Computed values

At the rev-vdW-DF2 level, the reaction NH* + O* → OH* + N* on Co/Si-terminated CoSi2(110) shows a TS N···H distance (bond cleavage) of 1.57 angstrom, a H-O bond length in the transition state (forming bond) of 1.10 angstrom, a rigid-slab imaginary frequency at the first-order saddle point, given as a positive number of 331 cm-1, a net Bader charge of the adsorbate at the transition state of -2.82 e and a zero-point energy contribution to the forward activation barrier of -0.09 eV.